DFT results

lanthanum hafnium antimonide (La₃HfSb₅) in #193, r2SCAN lattice parameters and atomic positions; r2SCAN with spin–orbit coupling + Boltzmann transport with a constant mean free path (remark: not checked against measurements; without dispersion, so weakly bound layers or chains may lie too far apart); orbital magnetoresistance with the field perpendicular to the current (three-axis average, field × mean free path = 100 T nm): 0.71 %; orbital magnetoresistance with the field perpendicular to the current (three-axis average, field × mean free path = 1000 T nm): 17 %; longitudinal orbital MR ratio [ρ(B) − ρ(0)]/ρ(0) at Bℓ = 100 T nm, three-axis mean: 0.32 %; longitudinal orbital MR ratio [ρ(B) − ρ(0)]/ρ(0) at Bℓ = 1000 T nm, three-axis mean: 5.3 %
Ba2PdP3 in P21/c, r2SCAN structure, axes a < b < c; HSE06 + Boltzmann transport with a constant mean free path (remark: not checked against measurements; without dispersion, so weakly bound layers or chains may lie too far apart); orbital magnetoresistance with the field perpendicular to the current (three-axis average, field × mean free path = 100 T nm): 4.2 %; orbital magnetoresistance with the field perpendicular to the current (three-axis average, field × mean free path = 1000 T nm): 86 %; longitudinal orbital MR ratio [ρ(B) − ρ(0)]/ρ(0) at Bℓ = 100 T nm, three-axis mean: 2.7 %; longitudinal orbital MR ratio [ρ(B) − ρ(0)]/ρ(0) at Bℓ = 1000 T nm, three-axis mean: 41 %
Si(110) with a monolayer of H (one on each outermost Si atom), etch step (*Si)(*SiH)2SiH + H2O(g) → (*SiH)2SiH(OH) + *SiH (H2O breaking the Si-Si back bond), 1.25 nm² surface cell; r2SCAN+rVV10 (remark: this method missed its lab check on barriers); Ea (from the adsorbed state): 1.47 eV; transition-state energy relative to the separated reactants: 1.33 eV; reverse barrier height: 1.54 eV; Ea,overall (largest value of later-state energy minus earlier-state energy): 1.47 eV
OH-terminated SiO₂(101) (α-cristobalite, single silanols, 4.9 OH nm⁻²), etch step (*O)2SiF2 + HBr(g) → (*O)SiBrF2 + *OH (HBr breaking the Si-O back bond; once the site has reacted with 1 HF), 1.63 nm² surface cell; r2SCAN+rVV10 (remark: this method missed its lab check on barriers); Ea (from the adsorbed state): 1.53 eV; transition-state energy relative to the separated reactants: 1.09 eV; reverse barrier height: 0.84 eV
copper in #225, substitutional argon impurity; LAK + defect scattering theory; Δρ0/c in the dilute limit: 6.71 μΩ cm per at.%
bare Ru(0001), F atom (in F5Mo; bonded to Mo, and to Ru of the surface; F-Mo 2.11 Å, F-surface Ru 2.16 Å; one of 2 alike) of the adsorbed product of the step MoF6 → MoF5* + F*, coverage 0.99 per nm²; RPBE ΔSCF on r2SCAN+rVV10 geometries (remark: not checked against measurements; the product may have lower forms); ΔBE(F 1s) vs. F bonded to Mo in MoF₆(g) (adsorbate-free surface work function Φ added): -4.69 eV
aq. reaction producing SiH(OH)(GeH₃)₂ + H₂ from H₂O + SiH₂(GeH₃)₂, 1 M undissociated species in pure water, implicit solvent only; PBE0-D3(BJ)/SMD//B3LYP-D4 (remark: checked against only a few measurements); ΔG of reaction (25 °C): -37.1 kJ mol⁻¹
baddeleyite (zirconia), interstitial hydrogen atom, net magnetization 1 μB (q = 0), 0 μB (q = -1), metastable geometry for q = 0; HISS (remark: one charge is never the lowest (negative U); one vibration describes it poorly; such barriers missed their lab check, and real ones can be far lower); classical electron-capture energy barrier from the crossing of the configuration-coordinate curves, initial charge 0: 0.18 eV; activation barrier for capture of an electron at charge 0, Marcus model: 0.14 eV
low-density non-crystalline InGaZnO₄ (mass density 4.75 g/cm³), In atom (bonded to 4 O; to 5 O without the defect; 2.45 Å from the defect) at an O vacancy (charge 0; the missing O was bonded to 2 In and 1 Ga; nearest metals Ga at 1.6 Å, In at 1.8 Å, In at 2.4 Å, Ga at 3.4 Å and In at 3.6 Å); r²SCAN (remark: not checked against measurements; a learned potential made the glass; with the core hole its sign may differ); ΔEB(In 1s, initial state) with respect to the pristine-film In average: 0.48 eV; defect-induced initial-state shift in the In 1s binding energy of the same atom: 0.47 eV
TaCl₃I → TaCl₂I + Cl (gas phase); r2SCAN-D4//ωB97X-D3(BJ) (remark: not checked against measurements; a ground state's spin is unsure); bond dissociation energy at 0 K: 4.53 eV
Mo self-diffusion along the coincidence interface of Mo(110) with Ru(0001), matched at 15:16 surface cells, rotated by 24.7°, Ru strained by 3% and 0.9%; r²SCAN (remark: this method missed its lab check; an idealized interface); vacancy migration barrier along [1̄11] (Mo vacancy): 1.34 eV; vacancy migration barrier along [11̄2] (Mo vacancy): 1.34 eV
amorphous oxide of Ga and Zn in the atomic ratio 1:1, Ga atom (neighbours O at 1.81, 1.84, 1.84 and 1.87 Å; nearest metal Ga at 3.00 Å; 4.94 Å from the defect) at an O vacancy (charge +1; the missing O was bonded to 2 Ga and 1 Zn; nearest metals Ga at 1.8 Å, Zn at 2.5 Å, Ga at 2.7 Å, Zn at 3.6 Å and Ga at 3.7 Å); HSE06 on r2SCAN geometries (remark: not checked against measurements; a learned potential made the glass; this method's Ga and In couplings were 30 to 70% too small in two measured radicals; the isotropic part lacks core polarization; this form is never the stable one in HSE06); ⁶⁹Ga isotropic hyperfine coupling constant: 59.9 MHz; ⁶⁹Ga hyperfine tensor principal component with the smallest absolute value: 56.3 MHz; intermediate-magnitude principal value of the ⁶⁹Ga hyperfine tensor: 56.8 MHz; largest-magnitude ⁶⁹Ga A-tensor principal component: 66.4 MHz
gas-phase reaction HfCp2Cl2 + Si(OH)2(OSiH3)2 → Hf(OSi(OH)(OSiH3)2)Cp2Cl + HCl, second reactant: a molecular model of a geminal silanol; surface modeled: silica; ωB97X-D3(BJ); activation entropy at 298 K and 1 bar relative to the separated reactants on the singlet surface: -233.7 J/(mol K); zero-point energy of the singlet transition state relative to the separated reactants: -1.5 kJ mol⁻¹
OH⁺ + GeH₃ + 2e⁻ fragmentation channel of gas-phase GeH₃(OH) under electron impact; ωB97M-V//ωB97X-D3(BJ) (remark: not checked against measurements); reaction threshold energy from thermochemistry at 0 K: 17.17 eV
amorphous In-Ga-Zn-O (In:Ga:Zn = 1:1:4), O atom (bonded to 3 In; to 3 In and 1 Zn without the defect; 2.49 Å from the defect) at interstitial H (charge -1; as H on metal; nearest metals Zn at 1.6 Å, Zn at 1.8 Å, In at 2.9 Å, Zn at 3.0 Å and In at 3.3 Å); r²SCAN (remark: such values missed their lab check; a learned potential made the glass; usually not the lowest form at this charge); ¹⁷O quadrupolar coupling constant C_Q: 4.42 MHz; asymmetry parameter of the nuclear quadrupole interaction: 0.32
gas-phase reaction AlCl2(OEt) → AlHCl2 + MeCHO; CCSD(T)//PBE0-D3(BJ) (remark: not checked against measurements; the saddle lies below the separated products); HTS − H_reactants at 298 K, single step: 150.6 kJ mol⁻¹